Calculated properties

Within LAK, a neutral Cu interstitial in Pb5STe4 (C2/m) (30-atom cell, from the pure elements) (remark: doubtful: it includes the strain energy of another functional's geometry) is found to have a formation enthalpy of 1.48 eV.